Computed values

hexagonal La2O3 in P-3m1, Hf on La's site next to N on O's site, charge 0, on the O site with 4 La at 2.37 to 2.45 Å
functional: r²SCAN
mean Bader charge on 3 O atoms at 2.2 Å from the defect centre: -1.36 e
mean Bader charge on 3 La atoms at 2.8 Å from the defect centre: 2.05 e
mean Bader charge on 3 O atoms at 3.9 Å from the defect centre: -1.43 e
3-atom average QTAIM charge for the lower-valued of 2 kinds of O site 4.0 Å from the defect centre: -1.43 e
Bader charge of one O atom 4.0 Å from the defect center (higher value of the 2 types at that distance): -1.37 e
mean Bader charge on 2 La atoms at 4.2 Å from the defect centre: 2.10 e

(111)-oriented bixbyite In2O3 with a bare surface, O atom (bonded to H and C, and to In of the surface; donating an H bond to O) of intact adsorbed iPrOH, adsorbate coverage of 0.56 per nm²
functional: r²SCAN on r²SCAN+rVV10 geometries
initial-state Bader charge of O (no core hole): -1.24 e
Bader charge of O with the core hole (hole charge included): -0.78 e
adsorbate's uptake of Bader electrons in response to core ionisation (overstates the charge transfer): 0.20

am-SiO2 with a surface F concentration of 4.1 at./nm², O atom (bonded to C and Hf; one of 3 alike) of intact adsorbed Hf(OMe)4, adsorbate coverage of 0.69 per nm²
functional: r²SCAN on r²SCAN+rVV10 geometries
remark: one small patch, and a learned potential made the glass; the surface is metastable, as it has a lower form; at best metastable, as a reacted form is lower
initial-state Bader charge of O (no core hole): -1.24 e
Bader charge of O with the core hole (hole charge included): -0.70 e
adsorbate's uptake of Bader electrons in response to core ionisation (overstates the charge transfer): 0.10
full span of initial-state O 1s XPS shifts within the set of like atoms (highest − lowest): 0.14 eV

hydroxylated monoclinic HfO2(-111) slab carrying 2.3 terminal OH groups, 2.3 bridging OH groups and 2.3 H2O molecules per square nanometer of surface, O atom (bonded to H and C, and to Hf of the surface) of intact adsorbed EtOH, adsorbate coverage of 0.76 per nm²
functional: r²SCAN on r²SCAN+rVV10 geometries
initial-state Bader charge of O (no core hole): -1.27 e
Bader charge of O with the core hole (hole charge included): -0.79 e
adsorbate's uptake of Bader electrons in response to core ionisation (overstates the charge transfer): 0.17

orthorhombic Hf0.5Zr0.5O2 between TiN(111) electrodes with 5.6 more O per nm², O atom (bonded to 2 Zr at 2.04 to 2.10 Å and 1 Hf at 2.04 Å; 3.3 Å from the defect's centre; 3.9 Å into the orthorhombic Hf0.5Zr0.5O2 from the electrode's outer plane that the polarization points towards) at Si on Hf's site (2.0 Å into the orthorhombic Hf0.5Zr0.5O2 from the electrode's outer plane that the polarization points towards) in a stack
functional: r²SCAN
remark: one small model of the interface; the oxide has a head-to-head domain wall; includes a wider rearrangement of the stack; atoms move off their sites
ground-state atoms-in-molecules (AIM) charge on O: -1.28 e

hydroxylated wurtzite ZnO(0001) (5.6 bridging OH/nm²), O atom (in C4H10AlO; bonded to C and Al, and to Zn of the surface) of the adsorbed product of the step O-H* + AlMe2(OiPr) → O-AlMe(OiPr)* + CH4, adsorbate coverage of 0.92 per nm²
functional: r²SCAN on r²SCAN+rVV10 geometries
remark: the slab has an unscreened polarization field; the product may have lower forms
initial-state Bader charge of O (no core hole): -1.34 e
Bader charge of O with the core hole (hole charge included): -0.79 e
adsorbate's uptake of Bader electrons in response to core ionisation (overstates the charge transfer): 0.20

alpha-Al2O3 in R-3c, Ga on Al's site next to Si on Al's site, charge +1, atom: O with 1 Si at 1.75 Å, 2 Al at 1.90 to 2.00 Å and 1 Ga at 2.18 Å, 1.8 Å from the defect
functional: r²SCAN
ground-state partial charge on oxygen from Bader analysis: -1.62 e
Bader charge difference Δq of O (defective minus pristine crystal): 0.06 e

bare 4H-SiC(11-20), O atom (bonded to C, and to Si of the surface) of intact adsorbed acetic acid, adsorbate coverage of 0.93 per nm²
functional: r²SCAN on r²SCAN+rVV10 geometries
remark: at best metastable, as a reacted form is lower
initial-state Bader charge of O (no core hole): -1.38 e
Bader charge of O with the core hole (hole charge included): -0.79 e
adsorbate's uptake of Bader electrons in response to core ionisation (overstates the charge transfer): 0.35

m-ZrO2, Sc-vacancy pair (ScZr–VO), O site (4 × Zr, 2.15–2.27 Å), q = -1
functional: r²SCAN
remark: the vacancy's electrons may be shared out unevenly
q_Bader(O) for one atom 2.1 Å from the defect center: -1.38 e
q_Bader(O) for one atom 2.2 Å from the defect center: -1.38 e
q_Bader(O) for one atom 2.3 Å from the defect center: -1.30 e
q_Bader(O) for one atom 2.4 Å from the defect center: -1.30 e
Bader charge of one Zr atom 2.7 Å from the defect center (lower value of the 2 types at that distance): 2.08 e
Bader charge of one Zr atom 2.7 Å from the defect center (higher value of the 2 types at that distance): 2.38 e

β-Ga2O3, Be-Cl pair (BeGa–ClO), charge 0, on the Ga site with 4 O at 1.84 to 1.87 Å and the O site with 3 Ga at 1.84 to 1.94 Å, atom: O with 1 Be at 1.63 Å and 3 Ga at 2.04 to 2.06 Å, 1.6 Å from the defect
functional: r²SCAN
ground-state partial charge on oxygen from Bader analysis: -1.44 e
Bader charge difference Δq of O (defective minus pristine crystal): -0.13 e

additional O atom in a-Hf41Si11N48, one simulation box, in the deepest energy well, surrounded by Hf at 2.04, 2.04 and 2.22 Å
functional: r²SCAN
remark: a learned potential made the glass
Bader charge on O: -1.32 e
approximate partial molar volume of oxygen (per atom): -0.6 Å³
largest displacement of any host atom (here Hf): 0.62 angstrom

(0001) surface of β-Si3N4 with NH2 and NH coverages of 6.0 and 6.0 nm⁻², O atom (in C2CoNO3; bonded to C; one of 2 alike) of the adsorbed product of the step Co(CO)3(NO) → Co(CO)2(NO)* + CO, adsorbate coverage of 0.67 per nm²
functional: r²SCAN on r²SCAN+rVV10 geometries
remark: the product may have lower forms; less sure, as electrons probably drifted into a level that the hole pulls down
Bader charge of O with the core hole (hole charge included): -0.69 e
adsorbate's uptake of Bader electrons in response to core ionisation (overstates the charge transfer): 0.17

Ru(0001)-(2×2) with 0.25 ML of O in hcp sites, surface O atom (bonded to 3 Ru, and to Ga of the adsorbate; 0.1 Å above the adsorbate-free surface's top heavy atom) beside intact adsorbed GaCl3, adsorbate coverage of 0.99 per nm²
functional: r²SCAN on r²SCAN+rVV10 geometries
remark: at best metastable, as a reacted form is lower
initial-state Bader charge of O (no core hole): -1.08 e
Bader charge of O with the core hole (hole charge included): -0.75 e

MoP in No. 187, O bound to the Mo vacancy, O coordination: 2 Mo + 4 P
functional: r²SCAN
Bader charge on O: -1.05 e
Bader atomic volume of oxygen: 9.8 Å³

hydroxylated anatase TiO2(001) surface (4.7 terminal OH/nm²), surface O atom (bonded to 2 Ti, and to Ti of the adsorbate; 1.1 Å below the adsorbate-free surface's top heavy atom) beside the adsorbed product of the step O-TiBr3* + H2O → O-TiBr2(OH)* + HBr (earlier: TiBr4 binds at O-H and loses Br as HBr), adsorbate coverage of 0.78 per nm²
functional: r²SCAN on r²SCAN+rVV10 geometries
remark: the real surface's full reconstruction is left out; the product may have lower forms
initial-state Bader charge of O (no core hole): -1.15 e
Bader charge of O with the core hole (hole charge included): -0.75 e

clean (111)-oriented Cu2O surface, O atom (in C4H10AlO; bonded to C and Al) of reacted AlMe2(OiPr) (split into C4H10AlO (on Cu and O) and CH3 (on O)), adsorbate coverage of 0.81 per nm²
functional: r²SCAN on r²SCAN+rVV10 geometries
remark: another termination may be more stable; the surface is metastable, as it has a lower form; includes a rearrangement of the slab; other products may be lower
initial-state Bader charge of O (no core hole): -1.40 e
Bader charge of O with the core hole (hole charge included): -0.79 e
adsorbate's uptake of Bader electrons in response to core ionisation (overstates the charge transfer): 0.15